Calculated properties

Calculations on Fe1 S5 Si2 (C222$_{1}$) with r²SCAN yield a magnetic moment per atom of 0.00 μB/atom.